DFT results

| compound | symmetry | system | theory | remark | surface energy per unit area [J m-2] |
|---|---|---|---|---|---|
| orthorhombic intermetallic UPb2 | Cmmm | (100) slab, 9.0 Å film | PBEsol | - | 0.69 |
| tetragonal beryllium zinc oxide (Be3ZnO4) | I-42m | (100) slab, 10.0 Å film | PBEsol | - | 3.15 |
| triclinic copper tantalum oxide (CuTa2O6) | P-1 | (100) slab, 14.6 Å film | HSE06 | not the ground state | 0.84 |
| MgCdZn3Te5 | R3m | (11-20) surface, 4.4 Å film | vdW-DF2 | doubtful: it includes the strain energy of another functional's geometry | 0.22 |
| Y2ScRh3 | P4/mmm | (110) surface, 9.3 Å film | PBEsol | - | 1.47 |
| trigonal hafnium nickel arsenide (HfNi2As2) | P-3m1 | (11-20) slab, 5.9 Å film | PBEsol | - | 1.47 |
| rock-salt ScSe | Fm-3m | (110) surface, 3.8 Å film | HISS | doubtful: it includes the strain energy of another functional's geometry | 0.83 |
| monoclinic Ta4CS5 | C2/m | (100) slab, 21.9 Å film | r2SCAN | - | 0.29 |
| tetragonal intermetallic AuCu2 | I4_1/amd | (001) slab, 17.2 Å film | r2SCAN | - | 1.22 |
| orthorhombic intermetallic V4NiGa | Cmmm | (100) slab, 3.9 Å film | LDA | doubtful: it includes the strain energy of another functional's geometry | 2.61 |
| trigonal barium tantalum oxide (BaTa2O6) | P-31m | (11-20) slab, 10.7 Å film | PBEsol | - | 0.87 |
| hexagonal intermetallic Sr2LaAg6 | P6/mmm | (10-10) slab, 21.3 Å film | r2SCAN | - | 0.78 |
| cubic intermetallic InNiBi | F-43m | (110) slab, 9.0 Å film | PBEsol | - | 0.64 |
| monoclinic rubidium silver chloride (Rb2AgCl7) | C2/m | (010) slab, 10.3 Å film | LDA | doubtful: it includes the strain energy of another functional's geometry | 0.18 |
| monoclinic intermetallic Sr2Pt2Al3 | C2/m | (001) slab, 12.9 Å film | LDA | doubtful: it includes the strain energy of another functional's geometry | 1.27 |
| In2PSb | Ima2 | (100) surface, 10.9 Å film | PET-MAD-S 1.6 (machine-learned potential) | - | 0.51 |
| tetragonal intermetallic Ag3Cu7 | P4/mmm | (110) slab, 8.0 Å film | EAM (force field) | - | 1.13 |
| tetragonal intermetallic Ta2Ru3IrAl2 | P4mm | (110) slab, 6.5 Å film | PBEsol | - | 2.42 |
| rhombohedral intermetallic Sc4RuZnGa2 | R-3m | (10-10) slab, 4.0 Å film | PBEsol | - | 1.64 |
| hexagonal iridium boride (IrB3) | P-6m2 | (11-20) slab, 8.7 Å film | HSE06 | doubtful: it includes the strain energy of another functional's geometry | 2.00 |
| Ta2Ru | P4/mmm | (101) surface, 12.1 Å film | LDA | doubtful: it includes the strain energy of another functional's geometry | 3.20 |
| tetragonal intermetallic Hf2Co2Au | P4/mbm | (100) slab, 10.4 Å film | HSE03 | doubtful: it includes the strain energy of another functional's geometry | 2.11 |
| tetragonal intermetallic AgSnBi | I4mm | (100) slab, 5.0 Å film | HSE06 | doubtful: it includes the strain energy of another functional's geometry | 0.43 |
| GaB4As5 | Imm2 | (100) surface, 5.2 Å film | PBEsol+D3(BJ) | doubtful: it includes the strain energy of another functional's geometry | 1.60 |
| tetragonal intermetallic Y2PdGa | P4/mmm | (110) slab, 4.9 Å film | PET-OMat-S (machine-learned potential) | - | 0.93 |
| monoclinic InGeTe3 | P2_1/m | (010) slab, 4.2 Å film | PBEsol | - | 0.26 |
| tetragonal scandium indium aluminum nitride (Sc2InAlN4) | P4mm | (110) slab, 4.5 Å film | HSE06 | - | 1.00 |
| Mg3BN3 | P4/mmm | (110) surface, 10.9 Å film | PBEsol | - | 0.80 |
| orthorhombic intermetallic TiTa2Mo | Immm | (010) slab, 9.2 Å film | LDA | doubtful: it includes the strain energy of another functional's geometry | 2.49 |
| La2Sc3 | R-3m | (11-20) surface, 3.4 Å film | r2SCAN | - | 1.07 |
| orthorhombic intermetallic Co4Pt3Ni | Immm | (010) slab, 7.5 Å film | r2SCAN | - | 2.26 |
| tetragonal ordered In0.6Ga0.4Sb | I-4m2 | (100) slab, 9.0 Å film | r2SCAN | - | 0.47 |